DFT results

Q: What does r2SCAN shifted to the HSE06 gap with spin–orbit coupling give for YBi(AsO4)2 in I-4m2?
A: The refractive index in the long-wavelength limit is 1.96, the electronic dielectric constant is 3.85, the optical constant n at 589 nm is 2.01, the optical birefringence (λ → ∞) is 0.074, the birefringence at 589 nm is 0.069 and the Abbe's number is 28.

Q: What does r2SCAN shifted to the HSE06 gap give for V2O5 in C2/m?
A: The refractive index in the long-wavelength limit is 2.23, the electronic dielectric constant is 4.95, the optical constant n at 589 nm is 2.33, the optical birefringence (λ → ∞) is 0.154, the birefringence at 589 nm is 0.159 and the Abbe's number is 15.
In experiments on V2O5 (Pmmn), the refractive index is 2.42 and the electronic permittivity is 4.

Q: What does r2SCAN+rVV10 shifted to the HSE06 gap give for K3NaNp2Se6 in C2/m?
A: The refractive index in the long-wavelength limit is 2.25, the electronic dielectric constant is 5.06, the optical constant n at 589 nm is 2.43, the optical birefringence (λ → ∞) is 0.161, the birefringence at 589 nm is 0.268 and the direct absorption onset at α = 1 μm⁻¹ is 2.46 eV.

Q: What does r2SCAN+rVV10 shifted to the HSE06 gap give for Fr2PdS2 in Immm?
A: The refractive index in the long-wavelength limit is 2.36, the electronic dielectric constant is 5.57, the optical constant n at 589 nm is 2.55, the optical birefringence (λ → ∞) is 0.541, the birefringence at 589 nm is 0.774 and the direct absorption onset at α = 1 μm⁻¹ is 2.79 eV.

Q: What does r2SCAN+rVV10 shifted to the HSE06 gap give for NaTl3Pa2Te6 in C2/m?
A: The refractive index in the long-wavelength limit is 2.85, the electronic dielectric constant is 8.14, the optical constant n at 589 nm is 3.20, the optical birefringence (λ → ∞) is 0.186, the birefringence at 589 nm is 0.274 and the direct absorption onset at α = 1 μm⁻¹ is 1.65 eV.

Q: What does r2SCAN+U shifted to the HSE06 gap give for Y2MgNiO6 in P2_1/c?
A: The refractive index in the long-wavelength limit is 2.31, the electronic dielectric constant is 5.33, the optical constant n at 589 nm is 2.48, the optical birefringence (λ → ∞) is 0.041, the birefringence at 589 nm is 0.051 and the Abbe's number is 8.8.

Q: What does r2SCAN shifted to the HSE06 gap give for CdThV2O8 in I-4m2?
A: The refractive index in the long-wavelength limit is 2.07, the electronic dielectric constant is 4.28, the optical constant n at 589 nm is 2.13, the optical birefringence (λ → ∞) is 0.150, the birefringence at 589 nm is 0.164 and the Abbe's number is 26.

Task: estimate the r2SCAN+rVV10 shifted to the HSE06 gap result for CH3N5 in P212121.
Answer: refractive index in the long-wavelength limit 1.73, electronic dielectric constant 3.01, optical constant n at 589 nm 1.76, optical birefringence (λ → ∞) 0.278, birefringence at 589 nm 0.293 and Abbe's number 38

Task: estimate the r2SCAN+rVV10 shifted to the HSE06 gap result for KIBr6 in P1.
Answer: refractive index in the long-wavelength limit 2.29, electronic dielectric constant 5.23, optical constant n at 589 nm 2.55, optical birefringence (λ → ∞) 0.214, birefringence at 589 nm 0.285 and direct absorption onset at α = 1 μm⁻¹ 2.70 eV

Q: What does r2SCAN+rVV10 shifted to the HSE06 gap give for NaYTeSe in R3m?
A: The refractive index in the long-wavelength limit is 2.49, the electronic dielectric constant is 6.21, the optical constant n at 589 nm is 2.73, the optical birefringence (λ → ∞) is 0.149, the birefringence at 589 nm is 0.253 and the direct absorption onset at α = 1 μm⁻¹ is 3.03 eV.

Task: estimate the r2SCAN+rVV10 shifted to the HSE06 gap result for KCaPrBr6 in P-31c.
Answer: refractive index in the long-wavelength limit 1.75, electronic dielectric constant 3.05, optical constant n at 589 nm 1.78, optical birefringence (λ → ∞) 0.016, birefringence at 589 nm 0.017 and Abbe's number 30

Task: estimate the r2SCAN shifted to the HSE06 gap result for Eu3(BO3)2 in C2/c.
Answer: refractive index in the long-wavelength limit 1.97, electronic dielectric constant 3.89, optical constant n at 589 nm 2.11, optical birefringence (λ → ∞) 0.083, birefringence at 589 nm 0.100 and direct absorption onset at α = 1 μm⁻¹ 2.70 eV

Task: estimate the r2SCAN+rVV10 shifted to the HSE06 gap result for C11H18O4 in P-1.
Answer: refractive index in the long-wavelength limit 1.58, electronic dielectric constant 2.50, optical constant n at 589 nm 1.59, optical birefringence (λ → ∞) 0.054, birefringence at 589 nm 0.057 and Abbe's number 69

Q: What does r2SCAN shifted to the HSE06 gap give for K3TcH8 in I-42m?
A: The refractive index in the long-wavelength limit is 1.78, the electronic dielectric constant is 3.16, the optical constant n at 589 nm is 1.81, the optical birefringence (λ → ∞) is 0.017, the birefringence at 589 nm is 0.023 and the Abbe's number is 30.

Q: What does r2SCAN+rVV10 shifted to the HSE06 gap give for C16H10N2OS in P-1?
A: The refractive index in the long-wavelength limit is 1.94, the electronic dielectric constant is 3.76, the optical constant n at 589 nm is 2.09, the optical birefringence (λ → ∞) is 0.441, the birefringence at 589 nm is 0.592 and the direct absorption onset at α = 1 μm⁻¹ is 2.54 eV.

Q: What does r2SCAN shifted to the HSE06 gap give for Na2RhF5 in Cmcm?
A: The refractive index in the long-wavelength limit is 1.54, the electronic dielectric constant is 2.37, the optical constant n at 589 nm is 1.59, the optical birefringence (λ → ∞) is 0.187, the birefringence at 589 nm is 0.296 and the Abbe's number is 9.5.

Task: estimate the r2SCAN+rVV10 shifted to the HSE06 gap result for Ba6BiSb2P in P2_1/c.
Answer: refractive index in the long-wavelength limit 2.87, electronic dielectric constant 8.21, optical constant n at 589 nm 3.82, optical birefringence (λ → ∞) 0.093, birefringence at 589 nm 0.247 and direct absorption onset at α = 1 μm⁻¹ 1.37 eV

Q: What does r2SCAN+rVV10 shifted to the HSE06 gap give for Na2Pb3ThSe6 in C2/m?
A: The refractive index in the long-wavelength limit is 2.89, the electronic dielectric constant is 8.36, the optical constant n at 589 nm is 3.24, the optical birefringence (λ → ∞) is 0.118, the birefringence at 589 nm is 0.179 and the direct absorption onset at α = 1 μm⁻¹ is 2.72 eV.

Task: estimate the r2SCAN shifted to the HSE06 gap result for AgAlSeS in Cc.
Answer: refractive index in the long-wavelength limit 2.35, electronic dielectric constant 5.52, optical constant n at 589 nm 2.47, optical birefringence (λ → ∞) 0.071, birefringence at 589 nm 0.078 and direct absorption onset at α = 1 μm⁻¹ 2.87 eV

Q: What does r2SCAN shifted to the HSE06 gap give for α-AgVO3 in C2/c?
A: The refractive index in the long-wavelength limit is 2.21, the electronic dielectric constant is 4.90, the optical constant n at 589 nm is 2.34, the optical birefringence (λ → ∞) is 0.285, the birefringence at 589 nm is 0.365 and the Abbe's number is 12.

Q: What does r2SCAN shifted to the HSE06 gap with spin–orbit coupling give for KBi3O4Br2 in Amm2?
A: The refractive index in the long-wavelength limit is 2.23, the electronic dielectric constant is 4.98, the optical constant n at 589 nm is 2.34, the optical birefringence (λ → ∞) is 0.181, the birefringence at 589 nm is 0.217 and the Abbe's number is 14.

Q: What does r2SCAN+rVV10 shifted to the HSE06 gap give for La2Se2S in Cmc2_1?
A: The refractive index in the long-wavelength limit is 2.68, the electronic dielectric constant is 7.16, the optical constant n at 589 nm is 2.94, the optical birefringence (λ → ∞) is 0.072, the birefringence at 589 nm is 0.092 and the direct absorption onset at α = 1 μm⁻¹ is 2.36 eV.

Q: What does r2SCAN+rVV10 shifted to the HSE06 gap give for TlNpH2Br8 in P-1?
A: The refractive index in the long-wavelength limit is 2.07, the electronic dielectric constant is 4.26, the optical constant n at 589 nm is 2.34, the optical birefringence (λ → ∞) is 0.132, the birefringence at 589 nm is 0.220 and the direct absorption onset at α = 1 μm⁻¹ is 1.77 eV.

Q: What does r2SCAN+rVV10 shifted to the HSE06 gap give for BiIn2S4 in P4/nnc?
A: The refractive index in the long-wavelength limit is 2.62, the electronic dielectric constant is 6.87, the optical constant n at 589 nm is 2.86, the optical birefringence (λ → ∞) is 0.013, the birefringence at 589 nm is 0.048 and the Abbe's number is 7.9.